First-principles data

| formula | symmetry | case | method | distance of the struck atom from its site (at 6.49 fs) [Å] | distance of the struck atom from its site (at 7.82 fs) [Å] | distance of the struck atom from its site (at 12.03 fs) [Å] | distance of the struck atom from its site (at 18.39 fs) [Å] | distance of the struck atom from its site (at 27.73 fs) [Å] | distance of the struck atom from its site (at 40.52 fs) [Å] |
|---|---|---|---|---|---|---|---|---|---|
| AlAs | F-43m, cubic | knocked-on arsenic atom, E_PKA = 29.7 eV, one run, T = 0 K, 144 atoms, CN = 4 (Al), initial velocity along [-0.2 -1 -0.57], 29° off the PKA→bonded neighbor vector, impact parameter b = 1.2 Å to Al 2.1 Å ahead | r²SCAN molecular dynamics | 0.56 | 0.67 | 1.00 | 1.44 | 2.01 | 2.69 |